Task: estimate the r2SCAN result for a Zn atom (bonded to 5 O; 3.68 Å from the defect) at an O vacancy holding one H (charge -1; as H on metal; the missing O was bonded to 3 Ga and 1 Zn; nearest metals Ga at 1.5 Å, Ga at 1.8 Å, Zn at 2.2 Å, Ga at 2.4 Å and Zn at 3.4 Å) in amorphous In-Ga-Zn oxide (In:Ga:Zn = 1:4:1) (remark: not checked against measurements; a learned potential made the glass; it may ionize in a larger cell; metals trap two of the electrons, and in HSE06 such forms are almost never as stable as charge +1; without the cell's charged background, about 0.2 eV higher per unit of positive charge; with the core hole its sign may differ).
Answer: initial-state Zn 1s core-level shift (CLS) from the mean Zn binding energy in the defect-free film -0.59 eV and change in the atom's initial-state Zn 1s binding energy on introducing the defect -0.18 eV

Q: What does r2SCAN give for a Zn atom (with a share of the trapped electrons; neighbours O at 1.90 and 2.01 Å; nearest metal In at 2.55 Å; 1.17 Å from the defect) at an O vacancy (charge 0; the missing O was bonded to 1 In and 2 Zn; nearest metals Zn at 1.2 Å, In at 1.8 Å, Zn at 2.5 Å, Zn at 3.3 Å and Zn at 3.3 Å) in amorphous 2:1:3 indium-gallium-zinc oxide (remark: not checked against measurements; a learned potential made the glass; with the core hole its sign may differ)?
A: The initial-state Zn 1s core-level shift (CLS) from the mean Zn binding energy in the defect-free film is 1.33 eV and the change in the atom's initial-state Zn 1s binding energy on introducing the defect is 1.44 eV.

Q: What does r2SCAN give for a Zn atom (neighbours O at 1.88, 1.93, 1.99 and 2.11 Å; nearest metal Ga at 3.14 Å; 2.43 Å from the defect) at interstitial H (charge +1; as a hydroxyl; nearest metals Zn at 2.4 Å, In at 2.5 Å, Zn at 2.7 Å, In at 2.8 Å and Ga at 2.8 Å) in amorphous 3:1:2 indium-gallium-zinc oxide (remark: not checked against measurements; a learned potential made the glass; without the cell's charged background, about 0.2 eV higher per unit of positive charge; with the core hole its sign may differ)?
A: The initial-state Zn 1s core-level shift (CLS) from the mean Zn binding energy in the defect-free film is 0.34 eV and the change in the atom's initial-state Zn 1s binding energy on introducing the defect is 0.54 eV.

Task: estimate the r2SCAN result for a Zn atom (with a share of the trapped electrons; neighbours O at 1.93, 1.97 and 2.16 Å; nearest metal Zn at 2.38 Å; 1.95 Å from the defect) at an O vacancy (charge 0; the missing O was bonded to 5 Zn; nearest metals Zn at 1.9 Å, Zn at 2.0 Å, Zn at 2.1 Å, Zn at 2.4 Å and Zn at 2.6 Å) in amorphous gallium zinc oxide with an atomic Ga:Zn ratio of 1:5 (remark: not checked against measurements; a learned potential made the glass; with the core hole its sign may differ).
Answer: initial-state Zn 1s core-level shift (CLS) from the mean Zn binding energy in the defect-free film 0.90 eV and change in the atom's initial-state Zn 1s binding energy on introducing the defect 0.49 eV

Q: What does r2SCAN give for a Zn atom (bonded to 4 O; 3.54 Å from the defect) at interstitial H (charge -1; as a hydroxyl; nearest metals Zn at 2.3 Å, Zn at 2.4 Å, Zn at 2.6 Å, Zn at 2.7 Å and Ga at 3.0 Å) in amorphous gallium zinc oxide with an atomic Ga:Zn ratio of 1:2 (remark: not checked against measurements; a learned potential made the glass; metals trap two of the electrons, and in HSE06 such forms are almost never as stable as charge +1; includes a lasting rearrangement of the glass; without the cell's charged background, about 0.2 eV higher per unit of positive charge; with the core hole its sign may differ)?
A: The initial-state Zn 1s core-level shift (CLS) from the mean Zn binding energy in the defect-free film is -0.18 eV and the change in the atom's initial-state Zn 1s binding energy on introducing the defect is -0.05 eV.

Task: estimate the r2SCAN result for a Zn atom (bonded to 4 O; 3.94 Å from the defect) at an O vacancy with one H 4.1 Å away (charge -1; as H on metal; the missing O was bonded to 1 In and 3 Zn; the metals nearest to the vacant site are In at 1.4 Å, Zn at 1.8 Å, Zn at 2.1 Å, Zn at 2.7 Å and Zn at 3.3 Å) in amorphous indium zinc oxide with an atomic In:Zn ratio of 1:3 (remark: not checked against measurements; a learned potential made the glass; it may ionize in a larger cell; metals trap two of the electrons, and in HSE06 such forms are almost never as stable as charge +1; without the cell's charged background, about 0.2 eV higher per unit of positive charge; with the core hole its sign may differ).
Answer: initial-state Zn 1s core-level shift (CLS) from the mean Zn binding energy in the defect-free film -0.25 eV and change in the atom's initial-state Zn 1s binding energy on introducing the defect 0.12 eV

Task: estimate the r2SCAN result for a Zn atom (bonded to 5 O; to 4 O without the defect; 2.72 Å from the defect) at interstitial H (charge -1; as a hydroxyl; nearest metals Zn at 2.4 Å, In at 2.5 Å, Zn at 2.6 Å, In at 2.7 Å and Zn at 2.7 Å) in amorphous indium zinc oxide with an atomic In:Zn ratio of 1:2 (remark: not checked against measurements; a learned potential made the glass; it may ionize in a larger cell; metals trap two of the electrons, and in HSE06 such forms are almost never as stable as charge +1; without the cell's charged background, about 0.2 eV higher per unit of positive charge; with the core hole its sign may differ).
Answer: initial-state Zn 1s core-level shift (CLS) from the mean Zn binding energy in the defect-free film 0.16 eV and change in the atom's initial-state Zn 1s binding energy on introducing the defect 0.21 eV

Task: estimate the r2SCAN result for a Zn atom (bonded to 4 O; 2.86 Å from the defect) at interstitial H (charge -1; as H on metal; nearest metals In at 1.8 Å, In at 1.9 Å, Zn at 2.9 Å, In at 3.0 Å and In at 3.2 Å) in amorphous indium zinc oxide with an atomic In:Zn ratio of 2:1 (remark: not checked against measurements; a learned potential made the glass; usually not the lowest form at this charge; without the cell's charged background, about 0.2 eV higher per unit of positive charge; with the core hole its sign may differ).
Answer: initial-state Zn 1s core-level shift (CLS) from the mean Zn binding energy in the defect-free film 0.20 eV and change in the atom's initial-state Zn 1s binding energy on introducing the defect 0.03 eV

Q: What does r2SCAN give for a Zn atom (bonded to 6 O; 3.70 Å from the defect) at an O vacancy holding one H (charge -1; as H on metal; the missing O was bonded to 1 In and 3 Zn; nearest metals Zn at 2.2 Å, Zn at 2.2 Å, Zn at 2.2 Å, In at 2.3 Å and Zn at 2.7 Å) in amorphous In-Zn oxide (In:Zn = 1:1) (remark: not checked against measurements; a learned potential made the glass; it may ionize in a larger cell; metals trap two of the electrons, and in HSE06 such forms are almost never as stable as charge +1; without the cell's charged background, about 0.2 eV higher per unit of positive charge; with the core hole its sign may differ)?
A: The initial-state Zn 1s core-level shift (CLS) from the mean Zn binding energy in the defect-free film is -0.40 eV and the change in the atom's initial-state Zn 1s binding energy on introducing the defect is 0.09 eV.

Task: estimate the r2SCAN result for a Zn atom (bonded to 4 O; 2.55 Å from the defect) at an O vacancy (charge +2; the missing O was bonded to 1 Ga and 2 Zn; nearest metals Zn at 2.4 Å, Zn at 2.5 Å, Ga at 3.0 Å, Zn at 3.1 Å and Ga at 3.3 Å) in amorphous In-Ga-Zn oxide (In:Ga:Zn = 1:1:2) (remark: not checked against measurements; a learned potential made the glass; without the cell's charged background, about 0.2 eV higher per unit of positive charge; with the core hole its sign may differ).
Answer: initial-state Zn 1s core-level shift (CLS) from the mean Zn binding energy in the defect-free film 0.70 eV and change in the atom's initial-state Zn 1s binding energy on introducing the defect 0.66 eV

Task: estimate the r2SCAN result for a Zn atom (with a share of the trapped electrons; neighbours O at 1.98 and 2.07 Å; H at 1.69 Å; nearest metal Ga at 2.58 Å; 1.67 Å from the defect) at an O vacancy with one H 2.9 Å away (charge -1; as H on metal; the missing O was bonded to 1 Ga and 3 Zn; the metals nearest to the vacant site are Zn at 1.7 Å, Ga at 1.7 Å, Zn at 1.7 Å, Zn at 2.6 Å and Zn at 2.9 Å) in amorphous In-Ga-Zn oxide (In:Ga:Zn = 1:3:6) (remark: not checked against measurements; a learned potential made the glass; metals trap two of the electrons, and in HSE06 such forms are almost never as stable as charge +1; without the cell's charged background, about 0.2 eV higher per unit of positive charge; with the core hole its sign may differ).
Answer: initial-state Zn 1s core-level shift (CLS) from the mean Zn binding energy in the defect-free film 0.97 eV and change in the atom's initial-state Zn 1s binding energy on introducing the defect 0.69 eV

Q: What does r2SCAN give for a Zn atom (bonded to 5 O; to 4 O without the defect; 3.52 Å from the defect) at an O vacancy (charge +2; the missing O was bonded to 3 In; nearest metals In at 2.4 Å, In at 2.5 Å, In at 3.0 Å, Zn at 3.1 Å and In at 3.2 Å) in amorphous 3:1:1 indium-gallium-zinc oxide (remark: not checked against measurements; a learned potential made the glass; without the cell's charged background, about 0.2 eV higher per unit of positive charge; with the core hole its sign may differ)?
A: The initial-state Zn 1s core-level shift (CLS) from the mean Zn binding energy in the defect-free film is -0.03 eV and the change in the atom's initial-state Zn 1s binding energy on introducing the defect is -0.03 eV.

Q: What does r2SCAN give for a Zn atom (bonded to 4 O; 3.89 Å from the defect) at an O vacancy (charge +2; the missing O was bonded to 1 In and 2 Ga; nearest metals Ga at 2.0 Å, In at 2.0 Å, Ga at 3.0 Å, Ga at 3.1 Å and Ga at 3.5 Å) in amorphous In-Ga-Zn oxide (In:Ga:Zn = 2:3:1) (remark: not checked against measurements; a learned potential made the glass; without the cell's charged background, about 0.2 eV higher per unit of positive charge; with the core hole its sign may differ)?
A: The initial-state Zn 1s core-level shift (CLS) from the mean Zn binding energy in the defect-free film is -0.12 eV and the change in the atom's initial-state Zn 1s binding energy on introducing the defect is -0.05 eV.

Task: estimate the r2SCAN result for a Zn atom (bonded to 4 O; 3.76 Å from the defect) at an O vacancy holding one H (charge -1; as H on metal; the missing O was bonded to 2 In and 2 Zn; nearest metals Zn at 1.8 Å, In at 1.9 Å, In at 1.9 Å, Zn at 2.5 Å and Zn at 3.1 Å) in amorphous 5:1:6 indium-gallium-zinc oxide (remark: not checked against measurements; a learned potential made the glass; the structure isn't a minimum in HSE06; metals trap two of the electrons, and in HSE06 such forms are almost never as stable as charge +1; without the cell's charged background, about 0.2 eV higher per unit of positive charge; with the core hole its sign may differ).
Answer: initial-state Zn 1s core-level shift (CLS) from the mean Zn binding energy in the defect-free film -0.46 eV and change in the atom's initial-state Zn 1s binding energy on introducing the defect 0.22 eV

Task: estimate the r2SCAN result for a Zn atom (bonded to 4 O; to 3 O without the defect; 3.96 Å from the defect) at an O vacancy holding two H (charge +2; as one H on metal and a hydroxyl; the missing O was bonded to 3 Ga; nearest metals Ga at 1.6 Å, Ga at 2.6 Å, Ga at 3.0 Å, Ga at 3.3 Å and Ga at 3.3 Å) in amorphous gallium zinc oxide with an atomic Ga:Zn ratio of 5:1 (remark: not checked against measurements; a learned potential made the glass; without the cell's charged background, about 0.2 eV higher per unit of positive charge; with the core hole its sign may differ).
Answer: initial-state Zn 1s core-level shift (CLS) from the mean Zn binding energy in the defect-free film -0.10 eV and change in the atom's initial-state Zn 1s binding energy on introducing the defect -0.46 eV

Q: What does r2SCAN give for a Zn atom (bonded to 4 O; 2.22 Å from the defect) at interstitial H (charge -1; as a hydroxyl; nearest metals Zn at 2.2 Å, Zn at 2.3 Å, Zn at 2.4 Å, Zn at 2.5 Å and Zn at 2.8 Å) in amorphous gallium zinc oxide with an atomic Ga:Zn ratio of 1:1 (remark: not checked against measurements; a learned potential made the glass; metals trap two of the electrons; includes a lasting rearrangement of the glass; without the cell's charged background, about 0.2 eV higher per unit of positive charge; with the core hole its sign may differ)?
A: The initial-state Zn 1s core-level shift (CLS) from the mean Zn binding energy in the defect-free film is 0.10 eV and the change in the atom's initial-state Zn 1s binding energy on introducing the defect is 0.04 eV.